Calculated properties

When SiF3N(CH3)2 adsorption on Ni-terminated δ-Ni2Si(100), axes ordered b < a < c is calculated with detailed balance with unit sticking on r2SCAN+rVV10//rev-vdW-DF2 (remark: the same calculation in rev-vdW-DF2 missed its lab check on binding energies), the log10 of the thermal desorption rate constant k_des in s⁻¹ at 200 °C is 4.4, the log10 of the thermal desorption rate constant k_des in s⁻¹ at 300 °C is 6.8 and the log10 of the thermal desorption rate constant k_des in s⁻¹ at 400 °C is 8.4.

We ran detailed balance with unit sticking on RPBE//rev-vdW-DF2 on C2H2/β-Mo2N(001) (mixed Mo/N termination) (remark: the same calculation in rev-vdW-DF2 missed its lab check on binding energies) and found that its log10 of the thermal desorption rate constant k_des in s⁻¹ at 200 °C is -3.7, its log10 of the thermal desorption rate constant k_des in s⁻¹ at 300 °C is -0.2 and its log10 of the thermal desorption rate constant k_des in s⁻¹ at 400 °C is 2.3.